Simulation summary

Calculations on K<sub>2</sub>CoF<sub>5</sub> (P4/mmm) with r2SCAN yield a formation energy of -2.66 eV/atom.
Calculations on Be<sub>2</sub>CoMnO<sub>4</sub> (Pc) with r2SCAN+U yield a formation energy of -2.28 eV/atom.